[harmonic transition-state theory on optB88-vdW//rev-vdW-DF2] decomposition of surface-bound CHCHCO to surface-bound CCHCO and hydrogen adatom on Ru(0001) (remark: the same calculation in rev-vdW-DF2 missed its lab check on barriers): lg(k_fwd/s⁻¹) at 200 °C = 9.7, lg(k_fwd/s⁻¹) at 300 °C = 10.3, lg(k_fwd/s⁻¹) at 400 °C = 10.8, log10 of the reverse rate constant in s⁻¹ at 300 °C, per site at unit coverages = 8.3
[r²SCAN+rVV10] Ba-substituted m-phase Hf0.25Zr0.75O2 (P21/c) with a Ba cation fraction of 6.25% and a compensating O-vacancy fraction of 3.12%, unstressed, disorder represented by a single Zr23Hf7Ba2O62 quasirandom cell (remark: not checked against measurements): direction-averaged optical permittivity = 4.79
[r²SCAN+rVV10] SF6 adsorption complex on hydroxylated wz-ZnO(10-10) (3.0 terminal OH/nm², 3.0 bridging OH/nm², 3.0 H2O/nm²), adsorbed as the whole molecule, 0.75 per square nanometre (remark: not checked against measurements): adsorption energy (negative if bound) = -0.34 eV
[ωB97M-V//ωB97X-D3(BJ)] gaseous Pd(allyl)⁺, cation of: (allyl)palladium: 2S+1 (ground state) = 1
[rev-vdW-DF2] substitutional S at the Co site 0.1 Å below the Co/Si-terminated CoSi(100) surface, off-site relaxation of S (remark: metastable, as the impurity lies lower away from the site): S height above the topmost atoms of the clean surface = 1.06 Å, S displacement from the ideal lattice site = 1.85 Å, r(S–nearest Co) = 2.29 Å, r(S–nearest Si) = 2.30 Å, net Bader charge of S = -0.93 e, maximum host-atom displacement = 0.18 Å
[ωB97X-D3(BJ)] gaseous CF2BrI, name: bromodifluoroiodomethane: Hirshfeld charge on C = 0.11 e, partial charge per F atom (Hirshfeld) = -0.07 e, Hirshfeld charge on Br = -0.01 e, Hirshfeld charge on I = 0.04 e
[r²SCAN+rVV10] amorphous HfO2 with 6.7 OH/nm², reaction Hf(NMe2)4 → HfC8H24N4(H)* (in which the surface's O-H bond parts, with what it took from the surface in brackets; Hf(NMe2)4 = tetrakis(dimethylamido)hafnium) at a full inhibitor layer of pivalic acid (bound by tBuCOOH + OH* → C5H9O2* + H2O; 3.3 per nm²), less one molecule per cell,, 1.19 nm² supercell (remark: not checked against measurements; an unconfirmed saddle; one patch of a glass that a learned potential made): TS energy relative to separated reactants = -0.32 eV, energy barrier with respect to the adsorbed state = 0.73 eV, shift of the transition-state energy by the inhibitor, inhibited less uninhibited surface, each at its best site = 2.13 eV
[DFT-r2SCAN] amorphous In-Ga-Zn oxide (In:Ga:Zn = 2:1:1), O atom (neighbours Ga at 2.03 Å (which has 5 O), In at 2.03 Å (4 O), In at 2.27 Å (5 O), In at 2.28 Å (5 O); 2.56 Å from the defect) at an O vacancy holding one H (charge +1; as H on metal; the missing O was bonded to 4 In; nearest metals In at 2.0 Å, In at 2.3 Å, In at 2.5 Å, In at 2.7 Å and In at 3.6 Å) (remark: such values missed their lab check; a learned potential made the glass): NQCC C_Q for ¹⁷O = -2.16 MHz, EFG asymmetry parameter η = 0.46